DFT results

ZrHf$_{2}$SSe$_{5}$ in P3m1 (on the lattice of ZrPt2SSe5) was studied in HISS, where its calculated minimum direct energy gap equals 1.524 eV.
Sr4ZrPb3O12 in P-1 (+1.6% biaxial strain in the (010) plane, other dimensions held) was studied in HISS, where its calculated minimum direct energy gap equals 2.505 eV.
In$_{3}$GaAsP$_{3}$ in R3m was studied in HISS, where its calculated minimum direct energy gap equals 1.301 eV.
KGeSb in P3m1 was studied in evGW0@r²SCAN, where its calculated minimum direct energy gap equals 0.709 eV.